Computed values

Calculations on HgAsP (space group R3m, No. 160) with hybrid DFT (HSE06) (remark: doubtful: it includes the strain energy of another functional's geometry) yield a formation energy of 0.1 eV/atom.
Calculations on the point defect $\mathrm{V_{O}}^{0}$ (next to 1 Ge, 1 Hf and 1 Sn) in HfSnGe$_2$O$_8$ (space group C2/m, No. 12) (36-atom cell, from the pure elements) with MS1 (remark: doubtful: it includes the strain energy of another functional's geometry) yield a formation energy of 4.2 eV.
With mBEEF, we obtain for Nb$_2$WSi$_6$ (space group C222, No. 21) a formation energy of -0.4 eV/atom.
With DFT (r2SCAN), we obtain for a SrPdAgAs$_2$(100) slab (space group P4/nmm, No. 129) (8.8 Å film) a surface energy of 0.8 J/m2.
Calculations on the point defect $\mathrm{Ge_{Al}}$ in MgSc$_2$Ru$_4$Al (space group P4/mmm, No. 123) (1 in 4) with HSE03 yield a density of states within about 0.4 eV of the Fermi level of 0.744 states/eV per atom.
With DFT (PBEsol), we obtain for the (010) surface of RuNi5 (space group Pmmn) (15.0 Å film) a surface energy of 2.5 J/m2.
Calculations on ZrIBr2 (space group Cmcm) with DFT (r2SCAN) (remark: doubtful: the cells may differ in a second way, such as a distortion that only some of them made, so their differences needn't come from the stated change) yield a density of states within about 0.4 eV of the Fermi level of 0.523 states/eV per atom.
Calculations on a Mg$_3$IrAu$_2$(101) slab (space group P4/mmm, No. 123) (15.0 Å film) with hybrid DFT (HSE06) yield a work function of 4.0 eV.
Calculations on the point defect $\mathrm{Si_{P}}$ (next to 2 Nb and 4 Ta) in TaNbAsP (space group P1, No. 1) (1 in 12) with DFT (r2SCAN) yield a substitution energy of 1.6 eV.
With DFT (PBEsol), we obtain for the point defect $\mathrm{V_{N}}^{0}$ (site 1 of 3) in Ta$_4$WC$_2$N$_3$ (space group P3m1, No. 156) (40-atom cell, from the pure elements) a formation energy of 4.4 eV.
Calculations on V$_5$MnRu$_6$ (space group Cmmm, No. 65) with PET-OMat-S (machine-learned potential) (remark: not the ground state) yield a shear modulus (Hill average) of 88.02 GPa, a Young's modulus (Hill average) of 234.1 GPa, a Poisson's ratio (Hill average) of 0.330, a longitudinal speed of sound in a polycrystal of 6.096 km/s, a transverse speed of sound in a polycrystal of 3.071 km/s and an elastic Debye temperature of 429.7 K.
Calculations on Hf10Zn4AlGa (space group Cmmm) with DFT (r2SCAN) yield a formation energy of -0.2 eV/atom.